Simulation summary

Formula & Space group & System & Method & Remark & Result \\
\hline
orthorhombic Li2In(010) surface & Cmcm, No. 63 & terminated by LiIn over LiIn & r2SCAN & - & work function 3.65 eV \\
4H-SiC & P6_3mc, No. 186 & P(Si)–S(C) complex & r2SCAN & - & lowest energy found relative to the nearest pair (charge +3, 3.61 Å apart) -0.59 eV \\
orthorhombic CuInHfS4 & Imma, No. 74 & Sn(In) center & DD-RSH-CAM & further charges may be stable & transition level above valence band (+1/-1) 1.50 eV; transition level below conduction band (+1/-1) 0.15 eV \\
rhombohedral Hf3ZrS8 & R-3m, No. 166 & - & r2SCAN+rVV10 & - & exfoliation energy 16.1 meV/Å²; exfoliation energy 62 meV/atom; exfoliation energy from a better stacking 17.9 meV/Å²; layer ionisation energy 6.73 eV \\